First-principles data

When a neutral Ga vacancy in Sc8AgGa2 [C2/m] (33-atom cell) is calculated with HSE06 hybrid DFT, the density of states within about 0.4 eV of the Fermi energy is 0.775 states/eV per atom.

When a neutral interstitial O atom (O_{i}) in Cu3Ni [P4/mmm, no. 123] (simulation box of 32 atoms) is calculated with r2SCAN meta-GGA, the density of states within about 0.4 eV of the Fermi energy is 0.666 states/eV per atom.

When a neutral Ti-site vacancy (V_{Ti}) (site 2 of 3) in Ti5NbSi6 [Immm, no. 71] (simulation box of 24 atoms) is calculated with SOGGA (remark: doubtful: the average over energy may be far from the value at the Fermi level itself, and can even change the other way), the density of states within about 0.4 eV of the Fermi energy is 0.623 states/eV per atom.

We ran DFT (PBEsol) on Cd replacing Al (Cd_{Al}) (site 1 of 3) in Al5Ru6Ti [C2/m, no. 12] (substituted fraction x = 1/15) and found that its density of states within about 0.4 eV of the Fermi energy is 0.772 states/eV per atom.